Calculated properties

tetragonal Ti4CoSn [P4/mcc] by r²SCAN => DOS(EF) (with SOC) 1.01 per eV per atom
tetragonal MgZrHg2 [P4/mmm] by r²SCAN => DOS(EF) (with SOC) 0.53 per eV per atom